{"compound": "amorphous Ga-Zn oxide (Ga:Zn = 1:5)", "system": "Zn atom (bonded to 4 O at 1.95 to 2.16 Å), defect-free, quenched sample 5", "method": "r2SCAN with semicore states", "remark": "such values missed their lab check; a learned potential made the glass", "electric quadrupole interaction constant C_Q(⁶⁷Zn) [MHz]": 27.6}
{"compound": "non-crystalline In-Zn oxide of metal composition In:Zn = 1:2", "system": "O atom (neighbours Zn at 1.93 Å (which has 4 O), Zn at 1.97 Å (4 O), Zn at 1.97 Å (4 O), In at 2.20 Å (5 O); 2.74 Å from the defect) at an O vacancy (charge 0; the missing O was bonded to 2 In and 2 Zn; nearest metals Zn at 1.7 Å, In at 2.1 Å, In at 2.1 Å, Zn at 2.7 Å and Zn at 3.3 Å)", "method": "r2SCAN", "remark": "such values missed their lab check; a learned potential made the glass; it may ionize in a larger cell; the sign means little, as η is near 1", "¹⁷O quadrupolar coupling constant C_Q [MHz]": -2.11, "asymmetry parameter η of the electric field gradient tensor": 0.91}
{"compound": "(2×1)-reconstructed Si(100) surface with each dimer atom capped by one H", "system": "surface Si atom (bonded to H and 2 Si, and to O of the adsorbate; 0.1 Å above the adsorbate-free surface's top heavy atom) beside intact adsorbed OH, surface concentration Γ = 0.85 nm⁻²", "method": "PBEsol ΔSCF on r2SCAN+rVV10 geometries", "remark": "its lab check passed, but had no case like this; a bond of the surface opens", "Si 2p3/2 core-level binding energy (CLBE, from the surface's pre-adsorption vacuum level, aligned to one measured peak) [eV]": 104.92, "Si 2p3/2 CLS relative to the substrate component [eV]": 0.93}
{"compound": "w-aluminum nitride", "system": "Mg-for-Al substitution, N↑ − N↓ equivalent to 1 μB at q = 0 and 0 μB at q = -1", "method": "r2SCAN", "remark": "from an extrapolated curve; such values missed their lab check", "reorganisation energy λ for q = 0, starting at the q = -1 equilibrium geometry [eV]": 0.37, "Huang–Rhys factor for lattice relaxation after the charge-state change -1 → 0, evaluated in charge state 0": 5.6}
{"compound": "ordered AlSb0.75As0.25", "space_group": "P-43m, No. 215", "system": "interstitial Au, chemically ordered alloy", "method": "HSE06", "minimum Au–Al interatomic distance in charge state +1 [Å]": 2.63}
{"compound": "wurtzite CdSe (P63mc) with Ga on 6.25% of the Cd sites (1.1×10²¹ cm⁻³)", "system": "periodic array of neutral dopants, at the undoped r2SCAN+rVV10 lattice, no spin-orbit coupling", "method": "TASK on r2SCAN geometries", "remark": "not checked against measurements; its carriers are neither clearly free nor bound; the conduction band edge is ill-defined", "change in energy on doping of the lowest level arising from the conduction band edge splitting [eV]": -0.417, "Bloch spectral weight of the lowest-lying level of the split CB edge [%]": 73, "ΔE of the second-lowest split CBM level (doped minus undoped) [eV]": 0.611, "CB-edge spectral weight in the 2nd-lowest split level [%]": 24}
{"compound": "gaseous IrCl(PF3)", "system": "name: chloro(trifluorophosphine)iridium", "method": "G0W0@ωB97X-D3(BJ)//ωB97X-D3(BJ)", "remark": "not checked against measurements", "binding energy of the occupied level numbered 13 from the HOMO, degenerate sets counted once [eV]": 18.1, "binding energy of the occupied level numbered 14 from the HOMO, degenerate sets counted once [eV]": 19.4, "binding energy of the occupied level numbered 15 from the HOMO, degenerate sets counted once [eV]": 20.1, "binding energy of the occupied level numbered 16 from the HOMO, degenerate sets counted once [eV]": 23.2, "binding energy of the occupied level numbered 17 from the HOMO, degenerate sets counted once [eV]": 23.8, "binding energy of the occupied level numbered 18 from the HOMO, degenerate sets counted once [eV]": 39.0}
{"compound": "ordered Hf0.5Zr0.5O2", "space_group": "Pc, No. 7", "system": "La-for-Hf substitution, N↑ − N↓ equivalent to 3 μB at q = +2 and 2 μB at q = +1", "method": "HSE06", "remark": "the same atoms are lower as another defect; the spin is unsure; the host itself traps this carrier about as well", "double donor level (2+/+) above Ev [eV]": 0.41, "double donor level (2+/+) below Ec [eV]": 5.20}